* PbMoF6 [R-3m], at the lattice parameters of BaMoF6: HSE06 (remark: doubtful) calculated band gap Eg 2.21 eV
* Ti2Rh [I4/mmm], -3.6% biaxial strain in the (001) plane: AM05 average volume per atom 14.3 A^3/atom
* Sc2HfInC [P4/mmm], +1.5% uniaxial strain along [110], other dimensions held: HSE06 calculated band gap Eg 0.00 eV
* zinc-blende ZnSe [F-43m]: PBEsol directionally averaged lattice thermal conductivity κL at 300 K 19.34 W/(m K), κl,avg (300 K, no isotope scattering) 20.35 W/(m K) [measured: thermal conductivity 0.19 W/(cm K) (298 K)]
* AuSi [Pnma], at the lattice parameters of AuAl: PBEsol (remark: without LO-TO splitting) highest phonon wavenumber at q = 0 (without LO–TO splitting) 291 cm-1
* CdGa4P4Se [R3m], +0.5% uniaxial strain along [0001]: r2SCAN lowest optical phonon frequency at Γ (imaginary shown as negative) 37.76 cm-1, ε∞ (isotropic average) 9.051, polarization-averaged long-wavelength refractive index 3.009
* Ti3N4 [Pnma]: Hartree-Fock+SOC (remark: doubtful: the cell isn't fully relaxed) average volume per atom 10.2 A^3/atom
* ordered In0.5Ga0.5As0.25P0.75 [C2]: PBEsol ΔHf -0.29 eV atom⁻¹
* B4PAs2Sb [Pmm2]: HSE06 calculated band gap Eg 1.29 eV
* Nb6MoRh [Cmmm]: HSE06 Debye temperature from elastic constants 364.3 K
* Cu2TeI6 [R-3]: PET-OMat-S+D3(BJ) (machine-learned potential) average volume per atom 33.8 A^3/atom
* NiZrF6 [Fm-3m], -1.5% biaxial strain in the (001) plane: PBE0-1/3 lowest optical phonon frequency at Γ (imaginary shown as negative) -71.84 cm-1
* TaVN2 [P321]: PET-OMAD-S (machine-learned potential) B0 296 GPa
* Fe2BiSbO8 [Immm], +2.4% uniaxial strain along [100]: PBEsol (remark: without LO-TO splitting) highest phonon wavenumber at q = 0 (without LO–TO splitting) 684 cm-1
* CaFeOS [P21], +1.2% biaxial strain in the (100) plane: PBEsol+DMFT max. long-lived d moment (PM state) 3.795 μB, largest equal-time local magnetic moment of any d shell 3.824 μB
* ordered Mg1.5Zn0.5PtSi [P3m1]: MS-PBEl electronic density of states near the Fermi level (within about 0.2 eV) 0.273 states/eV per atom
* ordered Cs0.5Rb0.5KAuP [Pm]: PET-OMat-S (machine-learned potential) average volume per atom 32.3 A^3/atom
* In2AlNP2 [P3m1]: HSE06 shear modulus (VRH average) 42.17 GPa, VRH-averaged elastic modulus E 109.4 GPa, elastic constant C11 151.3 GPa, elastic constant C12 57.48 GPa, elastic constant C13 51.58 GPa, elastic constant C33 189.7 GPa
* ordered In0.4Al0.6As0.6P0.4 [R3m], +1% isotropic strain within the (0001) plane: PBEsol (remark: doubtful) ε(0) 12.8
* Cu2RuBr6 [R-3]: r²SCAN+rVV10 theoretical density 5.554 g cm⁻³, mean NN distance 2.519 angstrom, a 6.425 angstrom, c-axis lattice parameter 17.75 angstrom, mean distance between the copper site and the 6 closest atoms 2.594 angstrom
* Ge8SiC [Imm2], -2.4% isotropic strain within the (001) plane: vdW-DF-C09 electronic density of states near the Fermi level (within about 0.2 eV) 0.098 states/eV per atom, elastic strain energy 10.45 meV atom⁻¹, average in-plane normal stress (+ tensile, − compressive) -3.531 GPa
* Sr2Pb4Te5S [C2/m]: mBEEF average volume per atom 34.4 A^3/atom
* Cu2CdGeTe4 [I-42m]: r²SCAN+rVV10 average volume per atom 28.2 A^3/atom
* Na2PtP2 [Cmcm]: PBEsol calculated band gap Eg 0.00 eV
* CaZrGeO5 [C2/c], -0.8% isotropic strain within the (001) plane: r²SCAN+SOC elastic strain energy 1.150 meV atom⁻¹, average in-plane normal stress (+ tensile, − compressive) -1.736 GPa
* MnAlH6 [R-3]: HSE06 (remark: doubtful: it relaxed to a cell whose proportions differ from the given one's by over 8%) electronic density of states near the Fermi level (within about 0.2 eV) 0.066 states/eV per atom, spin polarization near the Fermi level 100 %, maximum local spin moment 3.465 μB
* ordered Cd0.75Hg0.25S0.25Se0.75 [Pm]: r2SCAN average volume per atom 28.1 A^3/atom
* Sc4N2O3 [C2/m]: DD-RSH-CAM calculated lowest direct bandgap 3.935 eV
* InGaNAs [Pmc21]: rMS-RPBEl average volume per atom 19.1 A^3/atom
* IrPtGe [F-43m]: HSE06 average volume per atom 15.8 A^3/atom
* AgCaAsO4 [I-4]: PBEsol orientationally averaged effective hole mass (harmonic average) 2.668 m₀, shear modulus (VRH average) 11.27 GPa, VRH-averaged elastic modulus E 31.07 GPa, elastic constant C11 54.18 GPa, elastic constant C12 46.66 GPa
* MgLaAg2Al [I-4m2]: vdW-DF3-opt2 electronic density of states near the Fermi level (within about 0.2 eV) 0.789 states/eV per atom